DFT (PBEsol) run on cubic sodium selenoantimonate, (001) surface plane, 7.4 Å thick layer finished: avg. NN distance rNN = 2.678 Å, vertical distance between the film's topmost and bottommost nuclei = 6.742 Å, shortest interatomic contact = 2.479 Å
r2SCAN meta-GGA run on PdSeS (P21/c, no. 14), substitutional nitrogen on the sulfur site (N_S), substitution level 1/8 finished: total spin moment per cell = 1 μB, largest atomic spin magnetic moment = 0.344 μB
HSE06@PBE run on ordered BiSI0.5Cl0.5 (Pmn21, no. 31) finished: calculated VBM–CBM gap = 2.6 eV
SevenNet-0 (machine-learned potential) run on NiO (Fm-3m), (110) surface, 8.7 Å film finished: surface formation energy = 2.0 J/m2
DFT (PBEsol) run on hcp ruthenium (P63/mmc, no. 194) finished: density of electronic states g(E) within roughly 0.2 eV on either side of the Fermi level = 0.763 states/eV per atom, mean magnitude of the group velocity on the Fermi surface = 7.008 10⁵ m/s
PBE+D3 run on GeSi2O6 (C2, no. 5), neutral oxygen vacancy (V_O) (site 1 of 3), 36-atom cell, μi = μi(pure element) (remark: doubtful: it includes the strain energy of another functional's geometry) finished: E_form = 4.1 eV
PBEsol+D3(BJ) run on antifluorite lithium selenide, (111) surface plane, 10.3 Å thick layer finished: valence band maximum below the vacuum level = 4.4 eV
DFT (PBE) run on ordered Hf0.5Zr0.5PI, two-dimensional (2D) nanosheet finished: E_vac − E_CBM = 4.3 eV
optB88-vdW run on Zr3CN2 (Immm, no. 71), (010) surface plane, 9.3 Å thick layer (remark: doubtful: it includes the strain energy of another functional's geometry) finished: surface formation energy = 1.7 J/m2
PW91 run on silicon-I, (001) surface plane, 10.9 Å slab, dangling bonds saturated with H (remark: doubtful: it includes the strain energy of another functional's geometry) finished: surface energy γ relative to the bulk crystal and gas-phase H2 = 0.466 J/m2
DFT (PBE) run on iron, slab cut parallel to the (001) plane, ~10 Å thick, outermost Fe replaced by Mn finished: vacuum work function = 3.8 eV
rev-vdW-DF2 run on ordered W0.5Mo0.5STe (Cm, no. 8) finished: heat of formation = -0.5 eV/atom
DFT (PBEsol) run on ordered Ta0.5Nb0.5Al3 (Cmmm, no. 65), biaxially strained by -0.75% in the (010) plane (tetragonal {001}) finished: unit cell dimension a = 5.370 Å, b-axis lattice constant = 8.559 Å, c = 5.370 Å
r2SCAN meta-GGA run on InGaBAlP4 (Pm, no. 6) finished: density ρ = 3.749 g cm⁻³, avg. NN distance rNN = 2.208 Å, unit cell dimension a = 7.529 Å, b-axis lattice constant = 3.747 Å, c = 11.49 Å, lattice angle β of the conventional cell = 108.9 degrees
DFT (PBEsol) run on IrCo2Ga3 (P4/mmm) finished: V/N = 12 Å³ per atom
DFT (PBE) run on cadmium indium aluminum oxide (CdInAlO4) (R3m, no. 160), (11-20) surface plane, 8.4 Å thick layer finished: surface formation energy = 0.8 J/m2
DFT (PBEsol) run on platinum germanide (Pt3Ge) (C2/m, no. 12), (010) surface plane, 11.7 Å thick layer finished: surface formation energy = 2.0 J/m2
r2SCAN meta-GGA run on Ge3H, two-dimensional (2D) nanosheet, fluorine replacing the outermost hydrogen finished: E_vac − E_CBM = 7.2 eV
r2SCAN meta-GGA run on ordered LiTa0.5Nb0.5S3 (R3, no. 146), neutral niobium on the lithium site (Nb_Li) (site 2 of 2), 30-atom cell, μi = μi(pure element) (remark: doubtful: it includes the strain energy of another functional's geometry) finished: E_form = 0.4 eV
PBE+D3(BJ) run on delta-gallium selenide, two-dimensional (2D) nanosheet, 3-layer-thick film finished: avg. NN distance rNN = 2.468 Å, thickness t measured between outermost atomic centres = 20.76 Å, mean layer spacing = 7.966 Å
DFT (PBEsol) run on trigonal selenium (P3221, no. 154) finished: unit cell dimension a = 4.034 Å, c = 5.129 Å [lab value: a = 4.366, c = 4.959 Å (grey hexagonal)]
WC run on ordered AlP0.5Sb0.5 (R3m, no. 160), (11-20) surface plane, 4.1 Å thick layer finished: E_vac − E_CBM = 3.6 eV
DFT-LDA run on vanadium tin sulfide (VSnS4) (C2/m, no. 12) finished: net magnetization = 0.1 μ_B/atom
SevenNet-0 (machine-learned potential) run on ordered AgI0.75Br0.25 (Pm-3m, no. 221) finished: heat of formation = -0.3 eV/atom
PET-OMat-S+D3(BJ) (machine-learned potential) run on 2H-WSSe (P63mc), sheet, 2 layers finished: energy of cleavage = 0.6 J/m2
GFN1-xTB (tight binding) run on indium aluminum gallium nitride (In3AlGa2N6) (Cm, no. 8) finished: Hill shear modulus = 36.94 GPa, Hill Young's modulus EH = 96.97 GPa, highest Γ-point phonon frequency of the simulation cell = 477.9 cm⁻¹
PBEsol+D3 run on Zn3SeTe2 (P3m1, no. 156), (11-20) surface plane, 4.3 Å thick layer finished: valence band maximum below the vacuum level = 5.5 eV
r²SCAN+D3(BJ) run on ordered InSe0.5S0.5 (Pmn21, no. 31), neutral selenium on the indium site (Se_In) (next to 1 In and 3 S), 32-atom cell, μi = μi(pure element) (remark: doubtful: it includes the strain energy of another functional's geometry) finished: E_form = 2.9 eV
PBEsol+D3(BJ) run on hexagonal cadmium selenide, (10-10) surface plane, 7.4 Å thick layer (remark: doubtful: it includes the strain energy of another functional's geometry) finished: surface formation energy = 0.5 J/m2
HSE06 hybrid DFT run on trigonal antimony triiodide, two-dimensional (2D) nanosheet, 2-layer-thick film finished: calculated VBM–CBM gap = 2.7 eV [lab value: bulk SbI3 (R-3): band gap = 2.2 eV]
DFT-LDA run on Pt3Se4Te2 (P3m1, no. 156) finished: V/N = 21 Å³ per atom
DFT (PBEsol) run on magnesium beryllium oxide (MgBeO2) (P3m1, no. 156), (11-20) surface plane, 4.5 Å thick layer finished: E_vac − E_CBM = 2.2 eV